First-principles data

- Li2AgB2 (P-6m2): r2SCAN B p-projected N(EF) 0.089 per eV per atom of any kind